Calculated properties

Compound & Symmetry & Case & Method & Remark & Result \\
\hline
trigonal In2TiWB4O6N4(0001) & No. 149 & - & r²SCAN & - & γ_surf 0.02 J/m² \\
monoclinic NdYAl2O6 & No. 11 & - & r²SCAN, of the electrons alone, at long wavelengths & - & refractive index anisotropy (Δn) 0.035; index of refraction (n) 2.006 \\
orthorhombic Pr3Tb3Al2Br6(100) & No. 69 & - & r²SCAN & - & H2 adsorption energy ΔE_ads in the molecular state from r2SCAN -0.30 eV \\
trigonal Ba5Hf12N18 & No. 162 & - & r²SCAN & - & B_0 162 GPa \\
LaRhSe3 & Pnma & - & r²SCAN & - & formation energy per atom -1.43 eV per atom \\
orthorhombic LaFeB4 & No. 55 & - & r²SCAN & the magnetic order is undecided & net magnetization 0.00 μB per atom \\
tetragonal ordered Cd0.5Zn0.5Te & No. 115 & Sb_{Te} & the study of a defect (r²SCAN+rVV10, along one configuration coordinate) & - & Huang–Rhys parameter S of the defect center 12.4; room-temperature linewidth of the acceptor emission band 0.25 eV \\
monoclinic NaMg7Hg23BS32 & No. 8 & - & HSEsol & - & formation energy per atom -0.56 eV per atom \\
Ni12In2AlTe2 & I4mm & - & PBEsol & - & atomic volume 13.3 A^3/atom \\
cubic TiFe(110) & No. 221 & - & RPBE & - & RPBE-calculated carbon adsorption energy ΔE_C* 0.79 eV; RPBE-calculated oxygen adsorption energy ΔE_O* -2.12 eV; ΔE_C* − ΔE_O* (RPBE) 2.90 eV \\
cubic Sr3LaAl2Ta2O12(111) & No. 224 & - & r²SCAN & - & γ_surf 1.12 J/m² \\
Ti2RuIr2GeSi & I212121 & - & a fit to the RPA's screening (on r²SCAN's bands) & - & range-separation parameter μ 1.48 Å⁻¹ \\